{"compound": "TiNbNi2Zn2", "space_group": "P-3m1", "method": "AM05", "cell volume per atom [Å3/atom]": 13}